DFT results

compound & space group & system & theory & remark & result \\
\hline
o-hafnia & #29 & scandium–magnesium complex (Sc$_{Hf}$–Mg$_{Hf}$), charge 0, spin 1/2, about C1 symmetry, nucleus: O with 3 Hf at 2.05 to 2.26 Å, 2.48 Å from the atom with the most spin & HSE06 hybrid DFT & a lower, rearranged state exists; the electron may be partly the host's own & ¹⁷O isotropic hyperfine coupling constant -24.1 MHz; ¹⁷O dipolar hyperfine coupling T (A∥ = a$_{iso}$ + 2T) -21.9 MHz; spin density integrated over the atom's Voronoi cell 0.127 electrons; l = 0 projected spin population in the atom's PAW sphere 0.004 electrons; p contribution to the site's PAW-sphere spin magnetisation 0.114 electrons \\
alpha-Al2O3 & R-3c & C on O's site next to La on Al's site, charge +1, spin 1/2, about C1 symmetry, nucleus: O with 4 Al at 1.83 to 1.97 Å, 2.6 Å from the atom with the most spin & PBEsol on HSE06 geometries & this charge is never the stable one & ¹⁷O isotropic hyperfine coupling constant -20.6 MHz; ¹⁷O dipolar hyperfine coupling T (A∥ = a$_{iso}$ + 2T) -7.35 MHz; oxygen-17 quadrupole coupling constant (QCC) 2.39 MHz; spin density integrated over the atom's Voronoi cell 0.047 electrons \\
m-zirconium dioxide & - & nickel replacing zirconium, charge +2, spin 1, about C1 symmetry, nucleus: O with 3 Zr at 2.06 to 2.14 Å, 4.73 Å from the atom with the most spin & r²SCAN on HSE06 geometries & a lower, rearranged state exists; in a test radical the isotropic part was over 25% off the all-electron value & ¹⁷O isotropic hyperfine coupling constant -6.41 MHz; ¹⁷O dipolar hyperfine coupling T (A∥ = a$_{iso}$ + 2T) -6.70 MHz \\